According to r²SCAN+U, double perovskite Sr$_2$NiIrO$_6$ (space group P2$_1$/c) has a net magnetization of 0.00 μ_B/atom.
At the r²SCAN+U level, Li$_2$CrNbV$_2$O$_8$ (space group C2/c) shows a bulk modulus B of 124 GPa.
At the r2SCAN level, MgFeCuAs2 (space group P3m1) shows a formation energy per atom of -0.24 eV/atom.
According to r²SCAN+DMFT at 600 K with U = 7 eV and a fixed double counting, paramagnetic, Ni$_2$Pd$_6$Ag (space group I4/mmm) (u: 7.0, double counting: fixed, bands: r2scan, kelvin: 600) has a charge gap of the paramagnetic DMFT solution of 0.0 eV, a max. long-lived local moment m$_z$ (DMFT, PM phase) of 0.70 μB and a largest DMFT instantaneous on-site magnetic moment (z component) of 1.07 μB.
According to HSE06, VPS$_3$ (space group R-3) has a theoretical min. direct gap of 3.18 eV.
According to r²SCAN+DMFT at 600 K with a fixed double counting, Mn$_3$PtSi$_4$ (space group R3) (double counting: fixed, bands: r2scan, kelvin: 600) has a DMFT magnetic-ion character of the band-edge states (lesser of the two edge values, 0 if there is no gap or a broad band defines it) of 0.00 %.
According to the learned potential PET-MAD, at its own relaxed structure and not DFT's, LaAlZrO$_5$ (space group C2/c) has a volume V after geometry optimisation with a machine-learned force field of 13.65 Å³/atom, an E$_f$ (MLIP energies, MLIP-relaxed geometries) of -3.613 eV/atom and a formation energy with respect to competing phases, with relaxations and energies from the same ML interatomic potential of 61 meV/atom.
At the r²SCAN+rVV10 level, Zn$_3$HfS$_5$ (space group Pmn2$_1$) shows a net magnetization of 0.00 μ_B/atom.
At the r2SCAN level, Ca$_4$AuSb$_3$ (space group C2/m) shows a density of 4.89 g/cm3 and an atomization energy per atom of 3.49 eV/atom.
According to r2SCAN, La$_2$TiAu$_4$O$_2$ (space group Ccce) has a net magnetization of 0.00 μ_B/atom.
According to r²SCANh, LiRhS$_2$ (space group R-3m) (remark: the crystal is unstable) has a ΔE$_{rxn}$ for hydrolytic decomposition yielding H$_2$S of -0.12 eV per H₂O.
At the r²SCAN+rVV10 level, RuIr$_2$O$_7$ (space group P4$_2$/mmc) (remark: the magnetic order is undecided) shows a maximum local magnetic moment of 0.35 μB, a μ_0M_s of 0.14 T and a spin polarization ratio at the Fermi energy (absolute value) of 28 %.